{"compound": "MnFe2Co2", "space_group": "Immm", "method": "PET-OMat-S (machine-learned potential)", "shear modulus (Hill average) [GPa]": 65.15, "Young's modulus (Hill average) [GPa]": 158.7, "Poisson's ratio (Hill average)": 0.218, "longitudinal speed of sound in a polycrystal [km/s]": 4.624, "transverse speed of sound in a polycrystal [km/s]": 2.777, "elastic Debye temperature [K]": 408.9}
{"compound": "ZrTiGeSi3", "space_group": "C2", "method": "PET-MAD-S 1.6 (machine-learned potential)", "shear modulus (Hill average) [GPa]": 82.28, "Young's modulus (Hill average) [GPa]": 199.8}
{"compound": "Ba4BiSb", "space_group": "I4mm", "method": "PET-MAD-S 1.6 (machine-learned potential)", "shear modulus (Hill average) [GPa]": 16.72, "Young's modulus (Hill average) [GPa]": 40.90, "elastic constant C11 [GPa]": 45.70, "elastic constant C12 [GPa]": 8.54, "elastic constant C13 [GPa]": 13.65, "elastic constant C33 [GPa]": 61.82}
{"compound": "Ti2Zr3N5", "space_group": "Immm", "method": "PET-OMat-S (machine-learned potential)", "shear modulus (Hill average) [GPa]": 135.9, "Young's modulus (Hill average) [GPa]": 343.9, "highest zone-centre vibration of the computed cell [cm⁻¹]": 528.9, "Poisson's ratio (Hill average)": 0.266, "longitudinal speed of sound in a polycrystal [km/s]": 8.078, "transverse speed of sound in a polycrystal [km/s]": 4.563}